Cd4ZnS5 [R3m], holes by HSE06 + SOC => highest power factor over relaxation time (300 K) 9.4 ×10¹⁰ W/(m K² s), highest power factor over relaxation time (600 K) 31 ×10¹⁰ W/(m K² s), highest power factor over relaxation time (900 K) 57 ×10¹⁰ W/(m K² s)
BiAlO3(11-20) covered by AlP(110) by r²SCAN+rVV10 with HSE06 band edges (remark: this method missed its lab check) => conduction offset (film less substrate) 0.59 eV
Ba8PtN2 [C2/m, #12] by r²SCAN+rVV10 => log moment slope with log volume -0.76
GdIrGe2 [Immm, #71], 193Ir Mössbauer spectroscopy by DFT-r2SCAN => quadrupole splitting (Ir) -2.74 mm/s, field gradient Vzz (Ir) -16.0 ×10²¹ V/m²
anhydrite II (calcium sulfate), Mg_Ca, growth conditions most conducive to defect formation by r²SCAN with HSE06 band edges => formation energy with Fermi level at valence band top (charge +1) -0.26 eV
MgTiNi2Bi2 [I-42d, #122] by DFT-r2SCAN => hole polaron mass 0.69 m_e
AgCuIn2Se4 [I-4, #82], holes by HSE06 + SOC => Seebeck coefficient at 600 K (doping 1e+18 per cm³) 618 μV/K, Seebeck coefficient at 600 K (doping 1e+19 per cm³) 422 μV/K, Seebeck coefficient at 600 K (doping 1e+20 per cm³) 236 μV/K, Seebeck coefficient at 600 K (doping 1e+21 per cm³) 104 μV/K
Ba2RhO4 [I41/acd, #142] by DFT-r2SCAN => Curie temperature 88 K
C8H7CuO2S [Pc], electrons by HSE06 + SOC => Seebeck coefficient at 600 K (doping 1e+18 per cm³) -614 μV/K, Seebeck coefficient at 600 K (doping 1e+19 per cm³) -416 μV/K, Seebeck coefficient at 600 K (doping 1e+20 per cm³) -228 μV/K, Seebeck coefficient at 600 K (doping 1e+21 per cm³) -88 μV/K
YMn2Al9 [P6/mmm, #191] by r²SCAN + SOC => magnetic anisotropy constant 0.042 MJ/m³, magnetic anisotropy energy 0.026 meV per magnetic atom
Ba2Ag2ZnO2Se2 [Cmce] by HSE06 + SOC => undoped Seebeck coefficient (900 K) -653 μV/K
Hf3TiO8 [P-1, #2], V_Hf, site multiplicity 2, Wyckoff letter i, coordinates 0.22, 0.29, 0.48 by r²SCAN with HSE06 band edges => transition level above valence band (0/-1) 1.35 eV, transition level below conduction band (0/-1) 3.24 eV